Calculated properties

When the (101) surface of Nb₄Sn₃ (I4/mmm) (10.6-Å-thick slab) is calculated with mBEEF, the theoretical bandgap energy is 0.00 eV.